Q: What does GGA-PBEsol give for HfTi2VO8 in P-1, No. 2 (remark: doubtful)?
A: The D(E) averaged from about 0.4 eV below to about 0.4 eV above E_F is 0.280 states/eV per atom and the degree of spin polarisation around E_F is 92.23 %.